Computed values

With Boltzmann equation in r²SCAN, we obtain for Ba3Mn2O8 (R-3m) a share of the lattice thermal conductivity that is tunnelling between modes at 300 K by the Boltzmann equation in r2SCAN of 31.10 % and a mean width of the phonons, as a share of their frequency, at 300 K by the Boltzmann equation in r2SCAN of 7.39 %. With r²SCAN+U, we obtain for AlVMoO7 (aluminum vanadium molybdenum oxide) (Pnma) a shear modulus of 41 GPa and a Young's modulus of 106 GPa. With Boltzmann equation in r²SCAN, with Be's mass set to 65.4, we obtain for Zn3BeS4 (I-42m) (temperature: 300, grain: 20, mass of: Be, mass: 65.4) a mean lattice thermal conductivity at 300 K by the Boltzmann equation in r2SCAN, with one element's mass changed of 27.20 W/(m K), a lattice thermal conductivity in its best direction at 300 K by the Boltzmann equation in r2SCAN, with one element's mass changed of 27.75 W/(m K), a lattice thermal conductivity in its worst direction at 300 K by the Boltzmann equation in r2SCAN, with one element's mass changed of 26.92 W/(m K), a ratio of the best direction's lattice thermal conductivity to the worst's at 300 K by the Boltzmann equation in r2SCAN, with one element's mass changed of 1.03, a mean lattice thermal conductivity with one isotope of each element at 300 K by the Boltzmann equation in r2SCAN, with one element's mass changed of 28.76 W/(m K) and a mean width of the phonons, as a share of their frequency, at 300 K by the Boltzmann equation in r2SCAN, with one element's mass changed of 1.59 %. With r2SCAN meta-GGA, we obtain for the (0 1 0) face of clinosafflorite (cobalt diarsenide) (without spin polarization) a surface energy of 1.36 J/m². With r2SCAN meta-GGA, we obtain for NbSb3O7 (P-1) an electronic permittivity by r2SCAN of 4.68. With r²SCAN+U, we obtain for Bi2FeO6 (bismuth iron oxide) (P312) a density of 8.02 g/cm³ and a states at Fermi level of 0.14 per eV per atom. Calculations on BaCdOTe (P63mc) with PBEsol, with HSE06's band energies yield a momentum relaxation time of holes of 10 fs, a hole mobility along c, where the crystal is tetragonal, trigonal or hexagonal of 4 cm²/(V s), a hole mobility from full matrix elements, along the best axis of 59 cm²/(V s), a size of the Seebeck coefficient with 10¹⁸ holes per cm³, by that model of 420 μV/K, a holes' density-of-states mass on HSE06's bands of 0.67 mₑ and an electron mobility in the basal plane, where the crystal is tetragonal, trigonal or hexagonal of 210 cm²/(V s). Calculations on the Na-Au-In compound NaAu4In2 (I4/mcm) with isotropic Eliashberg theory in PBEsol yield a superconducting temperature by isotropic Eliashberg theory of 0.2 K.